Computed values

## InBa₅ [P4/mmm], -1.2% equibiaxial strain in (100)
r²SCAN+SOC results
cell volume per atom: 56 Å³ per atom

## AlSrN [P4/nmm]
HSE06 hybrid DFT results
formation energy per atom: -0.6 eV per atom

## TiRb₂Cl₆ [P3̄m1]
r2SCAN meta-GGA results
remark: without LO-TO splitting
ω_max(Γ): 324 1/cm

## AgTeF6 [Fm-3m], +2.4% biaxial strain in the (111) plane
DFT (PBEsol) results
cell volume per atom: 20 Å³ per atom